First-principles data

r2SCAN+rVV10 gives m-phase HfO2 (P21/c) with a silicon content of 6.25% of all cations (clamped to the polar phase's (111) plane at -2% biaxial strain, in its own lowest orientation, one quasi-random Hf30Si2O64 cell) (remark: the monoclinic phase is strongly distorted) a mean Bader charge on Si atoms of 3.31 e, a mean Bader charge on Hf atoms of 2.73 e and a mean Bader charge on O atoms of -1.38 e.
r2SCAN+rVV10 predicts that antipolar Pbca-Hf0.5Zr0.5O2 with 6.25% of the host cations replaced by silicon (clamped to the polar phase's (001) plane at +3% biaxial strain, in its own lowest orientation, one quasi-random Hf15Zr15Si2O64 cell) has a mean Bader charge on Si atoms of 3.27 e, a mean Bader charge on Hf atoms of 2.73 e, a mean Bader charge on Zr atoms of 2.69 e and a mean Bader charge on O atoms of -1.37 e.